Calculated properties

r2SCAN predicts that Sc2Ni6Ge (C2/m) has a density of 7.22 g/cm^3, a ΔE vs. competing phases of 43 meV/atom, a cohesion energy of 4.85 eV per atom and a density of states at the Fermi level of 0.56 per eV per atom.
r2SCAN+rVV10 predicts that PrAlO3 (R-3c) has a density of 6.72 g/cm^3 and a ΔE vs. competing phases of -124 meV/atom.
r2SCAN gives Zr8N5 (C2/m) a density of 6.86 g/cm^3, a ΔE vs. competing phases of 33 meV/atom, a cohesion energy of 6.87 eV per atom and a density of states at the Fermi level of 0.45 per eV per atom.
r2SCAN gives Cd2Nb2O7 (Fd-3m) a density of 6.19 g/cm^3, a ΔE vs. competing phases of 13 meV/atom and a cohesion energy of 5.52 eV per atom. When it is measured, the density is 6.2 g/cm³ (cubic).
r2SCAN predicts that Rb24La7NbSb16O48 (Cm, monoclinic) has a density of 4.75 g/cm^3, a ΔE vs. competing phases of 25 meV/atom and a cohesion energy of 4.48 eV per atom.
r2SCAN predicts that α-strontium metasilicate (C2/c, monoclinic) has a density of 3.65 g/cm^3, a ΔE vs. competing phases of -57 meV/atom and a cohesion energy of 6.27 eV per atom. When SrSiO3 (C2/c) is measured, the density is 3.65 g/cm³ (monoclinic).
r2SCAN+D4 gives Pt3Bi4Te2 (P31m) a density of 11.69 g/cm^3, a ΔE vs. competing phases of 26 meV/atom and a density of states at the Fermi level of 0.38 per eV per atom.
r2SCAN gives Hf2AuN (P63/mmc, hexagonal) a density of 14.88 g/cm^3, a cohesion energy of 6.42 eV per atom and a density of states at the Fermi level of 0.286 per eV per atom.